crystal  space group  method  remark  magnetic moment per atom [μB/atom]
stannic sulfide  R-3m  HSE06+D3  -  0.0
PtTe  R-3m  optB86b-vdW  -  0.0
CaPd3  Pm-3m  BEEF-vdW  -  0.0
PbHgF6  R-3  r²SCAN  -  0.0
Ti2Ta  I4/mmm  GGA-PBE  -  0.0
NiAs-type MgTe  P63/mmc  r²SCAN  -  0.0
K3LuI6  R3  r²SCAN+rVV10  -  0.0
ScIr2B2  Fddd  r²SCAN  -  0.0
Ra2BaZrO5  P4/mmm  r²SCAN  -  0.0
CdBrCl  P21/c  r²SCAN+rVV10  -  0.0
TlSbO2  C2/c  r²SCAN+rVV10  -  0.0
Hf4CS  R3m  r²SCAN  -  0.0
LaIr2Ga2  P4/nmm  LDA  -  0.0
Sr3Sn4Se7  Imm2  r²SCAN+rVV10  -  0.0
Th2ZnP2O2  P-4m2  r²SCAN+rVV10  -  0.0
Zr2CoAu2  I4/mmm  LDA  -  0.0
Ra5Cl2F8  I4/mmm  r²SCAN  -  0.0
Na2BaMg(PO4)2  P-3  r²SCAN  -  0.0
tricalcium diantimonide  Pnma  r²SCAN+rVV10  -  0.0
BaAuH  P63/mmc  r²SCAN+rVV10  -  0.0
BaCuAs  P63/mmc  r²SCAN  -  0.0
SrCeN2  R-3m  r²SCAN+rVV10  -  0.0
CdAl2Te4  P-42m  HSE06+D3  -  0.0
NdNi2P2  I4/mmm  r²SCAN  4f moments left out  0.0